DFT results

We ran DFT (r2SCAN) on Cu replacing Ni in caesium nickel chloride (P6_3/mmc, no. 194) (with 16.7% copper) and found that its lattice constant a is 7.217 Å, its lattice constant c is 5.948 Å, its mean distance from the doped site to its 6 nearest neighbours is 2.444 Å and its change in volume per atom is 0.437 %.